At the TASK level, 2H-NiBaO₃ (P6₃/mmc, #194) ((0001) in-plane biaxial strain of +3%) shows a calculated direct gap E_g,dir of 1.777 eV.
At the vdW-DF-C09 level, CsNaHgSe2 (I-4m2) shows a m_e* of 0.12 mₑ.
According to SevenNet-l3i5 (machine-learned potential), CdZnAl3InO8 (Cm) has a formation energy from the elements of -2.1 eV per atom.
According to PET-MAD-S 1.6 (machine-learned potential), Mg4LaSi3 (P4/mmm) (remark: without LO-TO splitting) has a highest optical phonon frequency at Γ of 397 cm⁻¹.
At the SevenNet-0 (machine-learned potential) level, MgCa₂AsSb (Cmc2₁, #36) shows a softest optical mode frequency at q = 0 (negative if unstable) of 46.63 cm⁻¹.
According to MACE-MPA-0 (machine-learned potential), ZrY₂C₃ (I4/mmm, #139) has a formation energy from the elements of -0.3 eV per atom.
At the hybrid DFT (HSE06) level, ScCsO₂ (P6₃/mmc, #194) (lattice fixed to that of CsLuO₂) shows a calculated energy gap of 3.8 eV.
At the PET-OMAD-S+D3(BJ) (machine-learned potential) level, TiCdTeO₆ (P312, #149) (remark: without LO-TO splitting) shows a highest optical phonon frequency at Γ of 658 cm⁻¹.